HfSbTe [C2/m, No. 12] (temperature: 300) was studied in HSE06, where its share of the heat-carrying phonons' scattering that is by four-phonon collisions at 300 K by the Boltzmann equation in HSE06 equals 4.4 % and its free path beyond which half of the heat is carried at 300 K by the Boltzmann equation in HSE06 equals 35.9 nm.
hexagonal perovskite rubidium magnesium hydride was studied in r²SCAN with independent particles and HSE06's gap, at 589 nm, where its birefringence at 589 nm, if that lies below the direct gap equals 0.003 and its refractive index at 589 nm, if that lies below the direct gap equals 1.83.
Within ensemble Monte Carlo (on r²SCAN's valleys corrected by HSE06), Be2CaP2 [P-3m1, No. 164] (remark: still rising where the simulation ends) is found to have a maximum drift velocity of electrons at 600 K of 0.844 10⁷ cm/s.
Within r²SCAN+rVV10, Ca5CrN5 [C2/m, No. 12] is found to have a lattice thermal conductivity in its best direction at 300 K by the Boltzmann equation in r2SCAN of 4.42 W/(m K).
Hf2OZr [Cc, No. 9] was studied in r²SCAN+rVV10, where its bulk modulus equals 155 GPa.
Within r²SCAN+rVV10, F5MgSb [P-1, No. 2] is found to have a formation energy of -3.02 eV per atom.
Mg2P4SiSn [I-4, No. 82] was studied in r²SCAN, where its density equals 2.89 g/cm³, its energy above competing phases equals 4 meV/atom and its cohesive energy equals 3.58 eV/atom.
A15 AuZr3 was studied in r²SCAN, from the Fermi surface, where its mean plasma frequency equals 3.67 eV.
Within Boltzmann equation in the hybrid HSE06, with Fe's mass set to 101.1, arsenopyrite-type AsFeTe (temperature: 300, mass of: Fe, mass: 101.1) is found to have a share of the lattice thermal conductivity that is tunnelling between modes at 300 K by the Boltzmann equation in HSE06, with one element's mass changed of 0.42 %, a share of the heat-carrying phonons' scattering that is by four-phonon collisions at 300 K by the Boltzmann equation in HSE06, with one element's mass changed of 3.4 %, a free path beyond which half of the heat is carried at 300 K by the Boltzmann equation in HSE06, with one element's mass changed of 72.3 nm, a lattice thermal conductivity along a at 300 K by the Boltzmann equation in HSE06, with one element's mass changed of 22.58 W/(m K), a lattice thermal conductivity along b at 300 K by the Boltzmann equation in HSE06, with one element's mass changed of 24.20 W/(m K) and a lattice thermal conductivity along c at 300 K by the Boltzmann equation in HSE06, with one element's mass changed of 25.05 W/(m K).
FeSiW [F-43m, No. 216] was studied in r²SCAN, where its volume equals 13.9 Å³ per atom.
Within phonons at Γ and the response to a field (r²SCAN+rVV10), ordered InTe0.5Se0.5 [P-6m2, No. 187] is found to have a static permittivity, as AMSET was given it of 10.8 and a polar phonon's effective energy of 22 meV.
Within r²SCAN+DMFT at 600 K with a fixed double counting, paramagnetic, with an assumed rate for phonons, Fe4Zn9 [I-43m] is found to have a resistivity at 600 K by DMFT of 169 μΩ cm.